Calculated properties

LaAl2Ge2 in #164, In_Ge center, 1 out of 12 | DFT-PBEsol (remark: doubtful: it includes the strain energy of another functional's geometry) | energy of substitution: 1.05 eV